[r²SCAN+rVV10] Sn0.54Zn0.46O1.54 glass (remark: a learned potential made the glass): density = 6.278 g/cm³, Young's modulus = 114 GPa, mean coordination of the cations = 5.26, mean bond length = 2.040 Å, formation energy = -1.68 eV/atom
[r²SCAN+rVV10] C–H glass (60 at.% C and 40 at.% H, density 1.888 g/cm³) (remark: a learned potential made the glass): Young's modulus = 130 GPa, mean coordination = 3.31, mean bond length = 1.449 Å, formation energy = 0.155 eV/atom, pressure = 7.8 GPa
[r²SCAN+rVV10] Hf0.57Zr0.43OxNy glass (N/(N+O) = 0.2) (remark: a learned potential made the glass): density = 7.947 g/cm³, Young's modulus = 147 GPa, mean coordination of the cations = 6.29, mean bond length = 2.139 Å, formation energy = -3.25 eV/atom
[r²SCAN] Ge10Sb10Si22Te58 glass (remark: a learned potential made the glass): static dielectric constant = 18.3
[r²SCAN] Ta2O5-TiO2-Sc2O3 glass (36.1 mol% TiO2 and 8.2 mol% Sc2O3, balance Ta2O5) (remark: a learned potential made the glass): static dielectric constant = 19.8
[r²SCAN] Co57P24Si19 glass (remark: a learned potential made the glass): density = 6.850 g/cm³, mean coordination = 10.3, mean bond length = 2.435 Å, formation energy = -0.254 eV/atom
[r²SCAN] In2O3-SnO2-ZnO-GeO2 glass (25.5 mol% ZnO, 21.2 mol% In2O3 and 18.2 mol% GeO2, balance SnO2) (remark: a learned potential made the glass): static dielectric constant = 15.2
[r²SCAN+rVV10] SiO2-Al2O3-ZrO2 glass (22.7 mol% Al2O3 and 6.1 mol% ZrO2, balance SiO2) (remark: a learned potential made the glass): density = 2.667 g/cm³, Young's modulus = 86.2 GPa, mean coordination of the cations = 4.19, mean bond length = 1.716 Å, formation energy = -3.05 eV/atom
[r²SCAN] TiO2-Ta2O5 glass (30.7 mol% Ta2O5, balance TiO2) (remark: a learned potential made the glass): static dielectric constant = 21.9
[r²SCAN+rVV10] amorphous Al70B25Zr5 oxynitride with 23% N (remark: a learned potential made the glass): density = 3.037 g/cm³, Young's modulus = 147 GPa, mean coordination of the cations = 4.15, mean bond length = 1.780 Å, formation energy = -2.60 eV/atom
[r²SCAN] Y0.55Si0.38Al0.07OxNy glass (N/(N+O) = 0.43) (remark: a learned potential made the glass): static dielectric constant = 15.4
[r²SCAN+rVV10] B0.5C0.5 glass (density 2.332 g/cm³) (remark: a learned potential made the glass): Young's modulus = 292 GPa, mean coordination = 3.82, mean bond length = 1.614 Å, formation energy = 0.358 eV/atom, pressure = -3.7 GPa
[r²SCAN with HSE06's shift] Hf0.42Al0.29Zr0.2La0.09OxNy glass (N/(N+O) = 0.13) (remark: a learned potential made the glass): theoretical Tauc gap = 4.32 eV, refractive index at 633 nm = 2.076
[r²SCAN] amorphous Fe87B13 (remark: a learned potential made the glass): density = 7.465 g/cm³, mean coordination = 12.4, mean bond length = 2.515 Å, formation energy = 0.0670 eV/atom
[r²SCAN with HSE06's shift] B0.53Si0.47OxNy glass (N/(N+O) = 0.32) (remark: a learned potential made the glass): theoretical Tauc gap = 5.04 eV, refractive index at 633 nm = 1.595
[r²SCAN] glassy B5Co79Zr16 (remark: a learned potential made the glass): density = 8.266 g/cm³, mean coordination = 12.2, mean bond length = 2.588 Å, formation energy = -0.0246 eV/atom
[r²SCAN+rVV10] Hf0.76Al0.18La0.06OxNy glass (N/(N+O) = 0.24) (remark: a learned potential made the glass): density = 8.595 g/cm³, Young's modulus = 159 GPa, mean coordination of the cations = 5.85, mean bond length = 2.106 Å, formation energy = -3.13 eV/atom
[r²SCAN] Ge30S33Sb28Te9 glass (remark: a learned potential made the glass): static dielectric constant = 25.3
[r²SCAN+rVV10] Ta2O5-TiO2-Al2O3 glass (47.3 mol% TiO2 and 4.6 mol% Al2O3, balance Ta2O5) (remark: a learned potential made the glass): density = 6.439 g/cm³, Young's modulus = 99.2 GPa, mean coordination of the cations = 5.51, mean bond length = 1.937 Å, formation energy = -3.10 eV/atom
[r²SCAN with HSE06's shift] amorphous Ge32Se47S21 (remark: a learned potential made the glass; this method failed a lab check: Tauc gap, between like materials): theoretical Tauc gap = 1.47 eV
[r²SCAN+rVV10] HfO2-Sc2O3-Lu2O3 glass (15.7 mol% Sc2O3 and 10.1 mol% Lu2O3, balance HfO2) (remark: a learned potential made the glass): density = 7.972 g/cm³, Young's modulus = 130 GPa, mean coordination of the cations = 6.14, mean bond length = 2.122 Å, formation energy = -3.75 eV/atom
[r²SCAN with HSE06's shift] GeO2-Ta2O5-HfO2 glass (21.2 mol% HfO2 and 17.6 mol% Ta2O5, balance GeO2) (remark: a learned potential made the glass): theoretical Tauc gap = 5.01 eV, refractive index at 633 nm = 1.866
[r²SCAN] Si0.8Al0.2OxNy glass (N/(N+O) = 0.44) (remark: a learned potential made the glass): static dielectric constant = 6.64
[r²SCAN] Si0.92Al0.08OxNy glass (N/(N+O) = 0.82) (remark: a learned potential made the glass): static dielectric constant = 8.23
[r²SCAN with HSE06's shift] Ga20Se16Si34Te30 glass (remark: a learned potential made the glass): refractive index at 1550 nm = 3.067
[r²SCAN] Al2O3/ZrO2-doped HfO2 glass (13.6 mol% Al2O3 and 6.8 mol% ZrO2) (remark: a learned potential made the glass): static dielectric constant = 17.7
[r²SCAN] Si0.73H0.27 glass (density 2.134 g/cm³) (remark: a learned potential made the glass): static dielectric constant = 11.8
[r²SCAN with HSE06's shift] Al0.61Mg0.23B0.16OxNy glass (N/(N+O) = 0.47) (remark: a learned potential made the glass): theoretical Tauc gap = 4.33 eV, refractive index at 633 nm = 1.845
[r²SCAN] Al2O3-ZrO2-HfO2 glass (38.9 mol% Al2O3 and 6.9 mol% HfO2, balance ZrO2) (remark: a learned potential made the glass): static dielectric constant = 14.3
[r²SCAN] Si0.81Al0.19OxNy glass (N/(N+O) = 0.48) (remark: a learned potential made the glass): static dielectric constant = 6.87
[r²SCAN] Se92Sn8 glass (remark: a learned potential made the glass): static dielectric constant = 9.14
[r²SCAN] amorphous Hf39Al25Ta23Zr13 oxide (remark: a learned potential made the glass): static dielectric constant = 17.9